amorphous 1:4:1 indium-gallium-zinc oxide, Ga atom (bonded to 4 O; 3.25 Å from the defect) at interstitial H (charge +1; as a hydroxyl; nearest metals Ga at 2.4 Å, Zn at 2.5 Å, Ga at 3.1 Å, Ga at 3.2 Å and Ga at 3.3 Å) | r²SCAN (remark: not checked against measurements; a learned potential made the glass; includes a lasting rearrangement of the glass; without the cell's charged background, about 0.2 eV higher per unit of positive charge; with the core hole its sign may differ) | initial-state Ga 1s core-level binding energy shift relative to the Ga average in the defect-free film 0.20 eV | Ga 1s BE shift (initial state only, same atom, defective minus pristine) 0.15 eV
amorphous 1:1:4 indium-gallium-zinc oxide, Ga atom (bonded to 4 O; 3.44 Å from the defect) at interstitial H (charge -1; as H on metal; nearest metals In at 1.8 Å, In at 2.1 Å, Zn at 2.2 Å, Zn at 2.4 Å and Zn at 3.2 Å) | r²SCAN (remark: not checked against measurements; a learned potential made the glass; usually not the lowest form at this charge; without the cell's charged background, about 0.2 eV higher per unit of positive charge; with the core hole its sign may differ) | initial-state Ga 1s core-level binding energy shift relative to the Ga average in the defect-free film -0.31 eV | Ga 1s BE shift (initial state only, same atom, defective minus pristine) 0.01 eV